Simulation summary

crystal; space group; case; functional; RPA-corrected silver vacancy formation energy [eV]
cubic silver vanadium selenide (Ag3VSe4); P-43m, cubic; neutral Ag vacancy; r²SCAN with the RPA's correction; 0.74